Computed values

Formula & System & Functional & Remark & Result \\
\hline
zinc-blende ZnS & H$_\text{i}$–V$_\text{S}$ center, charge -1, atom: Zn with 3 S at 2.43 to 2.69 Å and 1 Zn at 2.44 Å, 1.9 Å from the defect & PBEsol ΔSCF on r2SCAN geometries & such values missed their lab check, which had only other elements & E$_{B}$(Zn 2p) − E$_{B}$(Zn 2p, perfect crystal) -0.96 eV \\
amorphous Ga-Zn-O with Ga:Zn = 1:5 & Zn atom (with a share of the trapped electrons; neighbours O at 1.94 and 2.19 Å; nearest metal Zn at 2.51 Å; 3.98 Å from the defect) at interstitial H (charge -1; as a hydroxyl; nearest metals Zn at 2.3 Å, Zn at 2.5 Å, Zn at 2.8 Å, Zn at 3.0 Å and Zn at 3.4 Å) & LAK ΔSCF on r2SCAN geometries & not checked against measurements; a learned potential made the glass; metals trap two of the electrons, and in HSE06 such forms are almost never as stable as charge +1; includes a lasting rearrangement of the glass; without the cell's charged background, about 0.2 eV higher per unit of positive charge & Zn 2p BE shift vs. mean Zn BE of the defect-free film 0.24 eV \\
amorphous In-Zn-O with In:Zn = 1:2 & Zn atom (with a share of the trapped electrons; neighbours O at 1.96, 2.01 and 2.04 Å; nearest metal In at 2.61 Å; 1.57 Å from the defect) at an O vacancy (charge 0; the missing O was bonded to 1 In and 3 Zn; nearest metals Zn at 1.6 Å, In at 1.6 Å, Zn at 2.2 Å, Zn at 2.8 Å and In at 3.3 Å) & HSE06 ΔSCF on r2SCAN geometries & not checked against measurements; a learned potential made the glass; it may ionize in a larger cell & Zn 2p BE shift vs. mean Zn BE of the defect-free film -0.21 eV \\
amorphous In-Ga-Zn oxide (In:Ga:Zn = 1:2:1) & Zn atom (with a share of the trapped electrons; neighbours O at 2.00, 2.06 and 2.16 Å; nearest metal Zn at 2.53 Å; 6.23 Å from the defect) at interstitial H (charge -1; as a hydroxyl; nearest metals Ga at 2.5 Å, In at 2.7 Å, In at 3.0 Å, Ga at 3.1 Å and Zn at 3.1 Å) & r2SCAN ΔSCF & not checked against measurements; a learned potential made the glass; it may ionize in a larger cell; metals trap two of the electrons, and in HSE06 such forms are almost never as stable as charge +1; without the cell's charged background, about 0.2 eV higher per unit of positive charge & Zn 2p BE shift vs. mean Zn BE of the defect-free film -0.44 eV \\
amorphous In-Ga-Zn oxide (In:Ga:Zn = 3:2:1) & Zn atom (neighbours O at 1.93, 1.97, 1.99 and 2.06 Å; nearest metal Ga at 3.10 Å), defect-free, quenched sample 8 & LAK ΔSCF on r2SCAN geometries & not checked against measurements; a learned potential made the glass & Zn 2p BE shift vs. mean Zn BE of the defect-free film 0.07 eV \\
amorphous InGaZnO4 & Zn atom (neighbours O at 1.89, 2.04, 2.07, 2.11 and 2.37 Å; nearest metal Zn at 2.93 Å; 2.5 Å from the defect) at interstitial H (charge +1; as a hydroxyl; nearest metals In at 2.5 Å, Zn at 2.5 Å, Zn at 2.5 Å, Ga at 2.8 Å and Zn at 3.1 Å) & HSE06 ΔSCF on r2SCAN geometries & not checked against measurements; a learned potential made the glass; without the cell's charged background, about 0.2 eV higher per unit of positive charge & Zn 2p BE shift vs. mean Zn BE of the defect-free film 0.21 eV \\
amorphous Ga-Zn-O with Ga:Zn = 1:1 & Zn atom (neighbours O at 1.91, 2.01, 2.10 and 2.11 Å; nearest metal Ga at 3.14 Å), defect-free, quenched sample 6 & HSE06 ΔSCF on r2SCAN geometries & not checked against measurements; a learned potential made the glass & Zn 2p BE shift vs. mean Zn BE of the defect-free film 0.32 eV \\
In-Ga-Zn oxide (amorphous, 3:1:2 metal atomic ratio) & metal atom (of those within 4 Å) whose 1s level changes most at an O vacancy (charge +2) & LAK ΔSCF on r2SCAN geometries & not checked against measurements; a learned potential made the glass; without the cell's charged background, about 0.2 eV higher per unit of positive charge; some sites include a lasting rearrangement of the glass & avg. ΔBE(Zn 2p) (12 Zn sites, vs. mean Zn BE of the defect-free film) 0.52 eV; Zn 2p BE shift vs. the defect-free film's Zn mean (lowest of 12 Zn sites) -0.03 eV; maximum ΔE$_{B}$(Zn 2p) over 12 Zn-occupied sites, referenced to the mean for Zn in the defect-free film 0.97 eV; avg. ΔBE(Zn 2p) (6 sites bonded to 4 O, vs. mean Zn BE of the defect-free film) 0.46 eV \\